Calculations on Cu2Te2S [C2/m] with DFT-LDA yield an electronic density of states near the Fermi level (within about 0.2 eV) of 0.456 states/eV per atom.

With MACE-MPA-0+D3(BJ) (machine-learned potential), we obtain for ordered Na0.5Li0.5Cl0.75Br0.25 [P4/mmm] a Debye characteristic temperature from elastic data of 333.5 K.